Simulation summary

When the band of the Hf-O stretch of OH bonded to Hf (one mode per cell) at the reacting site after the step O-Hf(C5H5)(NMe2)(OH)* + H2O → O-Hf(C5H5)(OH)2* + HNMe2 (earlier: HfCp(NMe2)3 binds at O-H and loses NMe2 as HNMe2, then H2O replaces the grafted group's NMe2 with OH, releasing HNMe2) on OH-terminated α-cristobalite SiO₂(101) with 4.9 single Si-OH groups per nm² (supercell cross-section 1.6 nm²) is calculated with r²SCAN+rVV10 (remark: the product may have lower forms), the d_avg of the bonds involved in the stretching mode is 1.980 angstrom and the Cartesian interatomic force constant along the bond is 17.9 eV/Å². When the band of the N-H stretch of hydrogen-bonded NH2 bonded to Hf and Si (one mode per cell) at the reacting site before the step N-HfCl(NH2)2* + NH3 → N-Hf(NH2)3* + HCl (earlier: HfCl4 binds at N-H and loses Cl as HCl, then NH3 replaces the grafted group's Cl with NH2, releasing HCl (twice)) on (0001) surface of β-Si₃N₄ bearing 6.0 NH₂ and 6.0 NH per square nanometer (supercell cross-section 1.5 nm²) is calculated with rev-vdW-DF2, the d_avg of the bonds involved in the stretching mode is 1.048 angstrom. When the band of the symmetric Sn-H stretch of SnH2 bonded to Ge (one mode per cell) at the reacting site after the step SnH4(g) → SnH3* + H* (at neighbouring atoms of two dimers in one row (bare Si and bare Ge)) on bare Si(001)-2×1 (supercell cross-section 2.4 nm²) is calculated with DFT (PBEsol) (remark: the product may have lower forms), the d_avg of the bonds involved in the stretching mode is 1.725 angstrom.